| formula | system | functional | remark | result |
|---|---|---|---|---|
| CH₂C(OH)CHCO/Rh(100) | - | optB88-vdW//rev-vdW-DF2 | the same calculation in rev-vdW-DF2 missed its lab check | E_ads (negative if bound) -3.36 eV; ΔEf (vs. CH₄(g), H₂O(g), H₂(g)) 3.54 eV |
| (CH₃)₃CNH₂ adsorbed on Ru(0001) precovered with trimethylenemethane at 2.9 per nm² | 1.02 nm² cell, tmm: trimethylenemethane | rev-vdW-DF2 | this method missed its lab check on clean surfaces | E_ads (negative if bound) -0.38 eV |
| MoCl₄ on Mo(321) with 16.2 preadsorbed B atoms per nm² | slab cell with a surface area of 1.11 nm² | rev-vdW-DF2 | this method missed its lab check on clean surfaces; a pose with a barely broken bond is lower; an adsorbed state may be short-lived; it may split as it lands; the search may have missed a lower arrangement of the layer | E_ads (negative if bound) -3.44 eV; change in adsorption energy relative to the clean surface (positive = weaker binding) 2.53 eV |
| SiH₃Cl adsorbed on Br-precovered (7.4 nm⁻²) Si-terminated Mo₃Si(110) | slab cell with a surface area of 1.35 nm² | rev-vdW-DF2 | this method missed its lab check on clean surfaces | E_ads (negative if bound) -0.26 eV |
| AlH(CH₃)Cl adsorbate on Al/Cu-terminated θ-phase CuAl₂(101) | - | rev-vdW-DF2 | this method missed its lab check | E_ads (negative if bound) -1.46 eV; formation energy referenced to solid Al and gas-phase CH₄, HCl and H₂ -1.49 eV |
| Cl₂ on the bare AlN(10-10) surface | coverage 1.08 × 10¹⁴ cm⁻², molecular state | HSE06-D3//r2SCAN+rVV10 | not checked against measurements; at best metastable, as a reacted form is lower in r2SCAN+rVV10 | adsorption energy E_ads (negative = exothermic) -1.12 eV |
| Si2H6 adsorbed on Si-terminated NbSi2(10-12) precovered with 13.7 Si per nm² | 1.53 nm² cell | rev-vdW-DF2 | this method missed its lab check on clean surfaces; the layer has a lower arrangement that the search missed | E_ads (negative if bound) -0.45 eV |
| Ni(dmap)2 adsorbed on Al-terminated NiAl(100) | dmap: 1-dimethylamino-2-propoxide | r2SCAN+rVV10//rev-vdW-DF2 | the same calculation in rev-vdW-DF2 missed its lab check; a bond is so stretched that an adsorbate may be little more than its pieces | E_ads (negative if bound) -5.92 eV; formation energy relative to Ni(s), CH₄(g), H₂O(g), NH₃(g) and H₂(g) 4.90 eV |
| CF2 adsorbed on α-cristobalite SiO2(101) with 4.9 OCH3 per nm² | coverage 0.61 per nm², intact | ωB97M-V//r2SCAN+rVV10 | not checked against measurements; distant slab atoms move, so it may depend on the cell's size; at best metastable, as a reacted form is lower in r2SCAN+rVV10 | adsorption energy E_ads (negative = exothermic) -0.22 eV |
| F₂ adsorption on clean Ia-3 In₂O₃(111) | coverage 0.56 × 10¹⁴ cm⁻², molecular state | HSE06-D3//r2SCAN+rVV10 | not checked against measurements; at best metastable, as a reacted form is lower in r2SCAN+rVV10 | adsorption energy E_ads (negative = exothermic) 0.08 eV |
| SiH₃Cl adsorbed on the clean m-ZrO₂(-111) surface | coverage 0.75 × 10¹⁴ cm⁻², molecular state | ωB97M-V//r2SCAN+rVV10 | not checked against measurements; at best metastable, as a reacted form is lower in r2SCAN+rVV10 | adsorption energy E_ads (negative = exothermic) -1.11 eV |
| HCOOH adsorbed on Ir(111) precovered with 1.9 (MeCp) per nm² | 1.61 nm² cell | optB88-vdW//rev-vdW-DF2 | the same calculation in rev-vdW-DF2 missed its lab check on clean surfaces | E_ads (negative if bound) -0.68 eV |
| CoCp(CO)2 adsorbed on fluorinated rutile TiO2(110), with 5.2 terminal F and 5.2 bridging F per nm² | coverage 0.87 × 10¹⁴ cm⁻², molecular state | RPBE-D3//r2SCAN+rVV10 | not checked against measurements; its spin isn't that in which it was relaxed; the gap nearly closes, so it's sensitive to the cell and method; depends on the slab's thickness; the surface is metastable, as it has a lower form | adsorption energy E_ads (negative = exothermic) -0.81 eV |
| acetic acid adsorbed on Ge(111), with one Cl on each top Ge atom | coverage 0.80 per nm², intact | rev-vdW-DF2//r2SCAN+rVV10 | not checked against measurements | adsorption energy E_ads (negative = exothermic) -0.22 eV |
| CO* on Hf/N-terminated HfN(100) | - | RPBE//rev-vdW-DF2 | the same calculation in rev-vdW-DF2 missed its lab check | E_ads (negative if bound) -0.84 eV; ΔEf (vs. CH₄(g), H₂O(g), H₂(g)) 1.88 eV |
| SiH3CH3 adsorbed on Si-terminated hexagonal MoSi2(10-11) | - | RPBE//rev-vdW-DF2 | the same calculation in rev-vdW-DF2 missed its lab check | E_ads (negative if bound) 0.15 eV; ΔEf (vs. CH₄(g), SiH₄(g), H₂(g)) 0.47 eV |
| atomic Cl adsorbed on Ru/Si-terminated CsCl-type RuSi(110) precovered with 6.2 CO per nm² | slab cell with a surface area of 0.97 nm² | optB88-vdW//rev-vdW-DF2 | the same calculation in rev-vdW-DF2 missed its lab check on clean surfaces; the surface itself rearranges | E_ads (negative if bound) -3.11 eV; change in adsorption energy relative to the clean surface (positive = weaker binding) -0.12 eV |
| CoCp(CO)2 adsorbed on bare TiN(111), ending in Ti | coverage 1.08 × 10¹⁴ cm⁻², molecular state | rev-vdW-DF2 | the same calculation in r2SCAN+rVV10 missed its lab check; partly dissociated, with a bond stretched by over 18% | adsorption energy E_ads (negative = exothermic) -7.69 eV |
| ScBr₃ adsorbed on (111)-oriented Al₃Sc with Al/Sc termination after predeposition of 10.3 Sc atoms/nm² | slab cell with a surface area of 1.16 nm² | RPBE//rev-vdW-DF2 | the same calculation in rev-vdW-DF2 missed its lab check on clean surfaces; an adsorbed state may be short-lived; it may split as it lands | E_ads (negative if bound) -3.45 eV; change in adsorption energy relative to the clean surface (positive = weaker binding) -1.47 eV |
| CF₂ adsorbate on a clean amorphous Al₂O₃ substrate | coverage 0.90 × 10¹⁴ cm⁻², molecular state | HSE06-D3//r2SCAN+rVV10 | not checked against measurements; one small patch, and a learned potential made the glass; at best metastable, as a reacted form is lower in r2SCAN+rVV10 | adsorption energy E_ads (negative = exothermic) -1.71 eV |
| CH4 adsorbed on β-Si3N4(0001) with 6.0 Cl and 6.0 NH per nm² | coverage 0.67 per nm², intact | RPBE-D3//r2SCAN+rVV10 | not checked against measurements | adsorption energy E_ads (negative = exothermic) -0.13 eV |
| cyclopentadienylcobalt dicarbonyl on clean Pt(111) | coverage 0.94 × 10¹⁴ cm⁻², molecular state | r2SCAN+rVV10 | this method missed its lab check; the program warned about an electronic state | adsorption energy E_ads (negative = exothermic) -3.17 eV |
| SiHCl3 adsorbed on Ni-terminated δ-Ni2Si(100) (axes b < a < c) precovered with 13.4 Si per nm² | 1.05 nm² cell | RPBE//rev-vdW-DF2 | the same calculation in rev-vdW-DF2 missed its lab check on clean surfaces | E_ads (negative if bound) 0.29 eV |
| CH3 adsorbed on Si-terminated PtSi(011) (axes b < a < c) precovered with 3.8 CH2CHCH2 per nm² | 1.58 nm² cell | optB88-vdW//rev-vdW-DF2 | the same calculation in rev-vdW-DF2 missed its lab check on clean surfaces | E_ads (negative if bound) -2.70 eV; change in adsorption energy relative to the clean surface (positive = weaker binding) 0.30 eV |